- VAsP (C2/m): r2SCAN mass per unit volume 5.799 g/cm^3, mean NN distance 2.445 Å, lattice parameter a 8.732 Å, unit-cell edge length b 3.200 Å, c lattice constant 7.345 Å, conventional-cell β 118.9 degrees
- TiZrW2N4 (P3m1): vdW-DF3-opt2 E_form -1.03 eV per atom